Calculations on orthorhombic lithium tetraselenophosphate (Pmn2$_{1}$) ((010)-plane biaxial strain: -2.4%, cell clamped out of plane) with LDA yield a theoretical band gap of 1.8 eV. Calculations on a 2D slab of AsO$_{6}$SbU (under an in-plane biaxial strain of +1%) with PBEsol (remark: doubtful) yield an ionization energy of 6.3 eV. Calculations on cubic Pb$_{2}$AlNbO$_{6}$ (lead aluminum niobium oxide) (Fm$\bar{3}$m) with LDA yield a theoretical smallest direct gap of 2.557 eV. Calculations on monoclinic Al$_{2}$BiIn$_{8}$P$_{8}$Sb (Pm) with PET-MAD-S 1.6 (machine-learned potential) yield a lowest optical phonon at the zone centre (negative if imaginary) of 29.40 cm⁻¹. With HSE06, we obtain for trirutile zinc tantalate a formation energy of -2.7 eV per atom. With r²SCAN, we obtain for orthorhombic ordered Ba$_{0.5}$Sr$_{0.5}$BF$_{5}$ (Imm2) a volume of 13 Å³ per atom. Calculations on orthorhombic MoCu$_{2}$B$_{4}$ (molybdenum copper boride) (Immm) with PBEsol yield a density of states within about 0.2 eV of the Fermi level of 0.568 states/eV per atom. With PBEsol, we obtain for monoclinic intermetallic Ta$_{5}$Ru (C2/m) a density of states within about 0.2 eV of the Fermi level of 0.677 states/eV per atom. Calculations on CBrN (P4/nmm) with r2SCAN+rVV10 yield an electron effective mass of 0.70 electron masses. With rVV10, we obtain for monoclinic C$_{7}$H$_{5}$IO$_{2}$ (P2$_{1}$) (at 1.5 GPa) (remark: without LO-TO splitting) a highest zone-center phonon of 3134 cm⁻¹. With PBEsol, we obtain for Ti2Fe7 (Fmmm) a bulk modulus of 170 GPa. With MACE-MPA-0 (machine-learned potential), we obtain for orthorhombic CoNiRu$_{2}$Si$_{4}$Sr$_{4}$ (Fmm2) a volume of 24 Å³ per atom.